[r2SCAN meta-GGA] MgCd3Cu2O6 (P3m1), +0.8% biaxial strain in the (0001) plane: average volume per atom = 14 Å³/atom
[HSE06@PBE] hafnium oxide (HfO2) (P42/nmc), (001) plane strained biaxially by -3.6%: calculated Eg = 6.2 eV [experiment: unstrained HfO2 (phase not stated): band gap 5.68 eV (approximate value)]